## Bi2O2Se (bismuth oxyselenide) (space group C2/c, no. 15), (100) facet, 8.3 Å thick film
HISS+SOC results
EA: 2.84 eV

## AlOCl, sheet
HLE17 results
EA: 4.78 eV

## RbKNaSb (rubidium potassium sodium antimonide) (space group F-43m, no. 216), (110) facet, 11.5 Å thick film
HSE06 results
EA: 1.99 eV

## NaYTl2Cl6 (sodium yttrium thallium chloride) (space group R-3, no. 148), (11-20) facet, 11.3 Å thick film
TM results
EA: 3.08 eV

## BaPbCl4 (barium lead chloride) (space group P4/mmm, no. 123), (101) facet, 12.2 Å thick film
optB88-vdW results
EA: 3.71 eV

## PdGeS3, sheet
MGGAC results
remark: doubtful: this method may have relaxed the cell to another structure than the given one
EA: 4.66 eV

## (010) AcCN2F surface (space group P21/m, no. 11), 10.3 Å thick film
HISS results
EA: 0.89 eV

## (100) Cs2IrFCl5 surface (space group I4mm, no. 107), 14.2 Å thick film
HSE03 results
remark: doubtful: this k-mesh is coarse for a metal
EA: 5.92 eV